According to PBEsol, AlB₂N₂P (space group I-4m2) (pressure: 5 GPa) (remark: doubtful: two programs disagree under PBEsol) has a lattice thermal conductivity parallel to c (300 K) of 69.19 W/m-K.
According to r²SCAN, ordered Cd₀.₂₅Hg₀.₃₇₅Zn₀.₃₇₅Te (space group P3m1) (remark: doubtful) has a lattice thermal conductivity parallel to c (300 K) of 0.754 W/m-K.
At the r²SCAN level, ordered Cd₀.₈Hg₀.₂Se₀.₂Te₀.₈ (space group R3m) (remark: doubtful: two programs disagree under PBEsol) shows a lattice thermal conductivity parallel to c (300 K) of 1.283 W/m-K.
According to r²SCAN, InGaAl₄P₆ (space group P3m1) (remark: doubtful) has a lattice thermal conductivity parallel to c (300 K) of 16.91 W/m-K.